With DFT (LDA), we obtain for monoclinic MnSb₂S₄ (+0.75% isotropic strain within the (001) plane) a maximum spin magnetic moment on a single atom of 4.151 Bohr magnetons.
With DFT (r2SCAN), we obtain for hexagonal CrSi₂ (-1.2% axial strain in the [0001] direction) a m_h* (harmonic average over directions) of 1.133 m₀, a strain energy E_s of 2.179 meV per atom and a uniaxial stress (tension positive) of -5.101 GPa. Experiment gives unstrained CrSi2 (C40, P6222) a hole mass of 5 m_e (density-of-states, approximate).
Calculations on ordered NbAs₀.₅P₀.₅ [Pc] (+0.5% axial strain in the [010] direction) with DFT (PBE) yield a longest P–neighbour distance in the first coordination sphere of 2.617 angstrom and a ⟨ε_⊥⟩ of -0.126 %.
Calculations on RuIr [P6̄m2] (-2% isotropic strain within the (0001) plane) with r²SCAN+rVV10 yield an average volume per atom of 13.4 A^3/atom.